First-principles data

r²SCAN+rVV10 gives a surface Rh atom (bonded to H and 9 Rh, and to Si of the adsorbate; 0.1 Å above the adsorbate-free surface's top heavy atom) beside reacted SiH2I2 (split into SiH (on Rh), H (on Rh) and 2 × I (on Rh)) on adsorbate-free Rh (111) facet (at a coverage of 1.01/nm²) (remark: other products may be lower) an internuclear distance of the rhodium-hydrogen bond of 1.78 Å, a Rh-Rh bond length (min) of 2.65 Å, a Rh-Rh bond length (max) of 2.78 Å and a substrate–adsorbate bond distance d(Rh–Si) of 2.28 Å.